solid Zr(C13H21)(Me)3 (C13H21 has SMILES CC(C)(C)c1cc[c-](C(C)(C)C)c1), molecular crystal, space group P21/c, 4 formula units per primitive cell, hypothetical packing copied from the Hf analogue / rev-vdW-DF2 / ⟨Zr–C⟩ 2.427 Å / shortest C···H contact between neighbouring molecules 2.56 Å / nearest H–H distance between neighbouring molecules 2.12 Å / nearest C–C distance between neighbouring molecules 3.60 Å